Simulation summary

With r2SCAN+rVV10, we obtain for CsPbAs (R3m) an average electron effective mass of 0.40 m₀.
With r2SCAN+rVV10, we obtain for C4H7K3O12P2 (P-1) an average electron effective mass of 6.70 m₀.
With DFT-r2SCAN, we obtain for ZnScRhO4 (Imma) an average electron effective mass of 0.62 m₀.
Calculations on RbSbS3 (P21) with r2SCAN+rVV10 yield an average electron effective mass of 0.80 m₀.
Calculations on LiTaIrGa (F-43m) with DFT-r2SCAN yield an average electron effective mass of 0.40 m₀.
With r2SCAN+rVV10, we obtain for ordered W0.75Mo0.25S2 (P-6m2) an average electron effective mass of 0.72 m₀.
Calculations on Li2Sc2NiPdPb2 (P-4m2) with DFT-r2SCAN yield an average electron effective mass of 1.10 m₀.
With DFT-r2SCAN, we obtain for SrCuCmS3 (Cmcm) an average electron effective mass of 0.75 m₀.
With r2SCAN+U, we obtain for Na2BiCrF8 (Cmmm) an average electron effective mass of 2.30 m₀.
With DFT-r2SCAN, we obtain for K3PrPm2O6 (C2/m) an average electron effective mass of 0.71 m₀.
Calculations on FrAgNpSe3 (Cmcm) with r2SCAN+rVV10 yield an average electron effective mass of 4.70 m₀.
Calculations on Y2Se3 (Fddd) with r2SCAN+rVV10 yield an average electron effective mass of 0.42 m₀.
With DFT-r2SCAN, we obtain for BaCa2ZnO4 (Cmcm) an average electron effective mass of 0.67 m₀.
With DFT-r2SCAN, we obtain for YCuF5 (C2/c) an average electron effective mass of 27.00 m₀.
Calculations on C4H5O4NS (P-1) with r2SCAN+rVV10 yield an average electron effective mass of 3.60 m₀.
Calculations on HgCd3Br8 (R-3m) with r2SCAN+rVV10 yield an average electron effective mass of 0.40 m₀.
With r2SCAN+rVV10, we obtain for ordered Cd0.25Zn0.75Te (P-43m) an average electron effective mass of 0.12 m₀.
With DFT-r2SCAN, we obtain for Rb3In3SnO8 (R-3m) an average electron effective mass of 0.34 m₀.
Calculations on KSrCrF6 (P-31c) with r2SCAN+U yield an average electron effective mass of 26.00 m₀.
Calculations on C12H12Cl2N2Zn (P21/m) with r2SCAN+rVV10 yield an average electron effective mass of 12.00 m₀.
With DFT-r2SCAN, we obtain for LaY3Sc4O12 (Pm) an average electron effective mass of 2.40 m₀.
With DFT-r2SCAN, we obtain for EuLu2O4 (Pnma) an average electron effective mass of 0.75 m₀.
With DFT-r2SCAN, we obtain for Bi2MoO6 (I-42m) an average electron effective mass of 0.86 m₀.
Calculations on CsKTe (P4/nmm) with r2SCAN+rVV10 yield an average electron effective mass of 0.28 m₀.
Calculations on La2ReO5 (I4/m) with DFT-r2SCAN yield an average electron effective mass of 4.40 m₀.
Calculations on double perovskite Sr2CaMoO6 with DFT-r2SCAN yield an average electron effective mass of 1.20 m₀.
Calculations on KIBr4 (I4/mcm) with r2SCAN+rVV10 yield an average electron effective mass of 0.58 m₀.
With r2SCAN+rVV10, we obtain for Rb3PrNd2S6 (C2/m) an average electron effective mass of 0.56 m₀.
With r2SCAN+rVV10, we obtain for Fr6SnCl8 (R-3) an average electron effective mass of 1.50 m₀.
With r2SCAN+rVV10, we obtain for C18H14CuN8 (P-1) an average electron effective mass of 50.00 m₀.
With DFT-r2SCAN, we obtain for Na2CdPd2O6 (C2/m) an average electron effective mass of 2.20 m₀.
Calculations on Mg6NiCoO8 (P4/mmm) with r2SCAN+U yield an average electron effective mass of 43.00 m₀.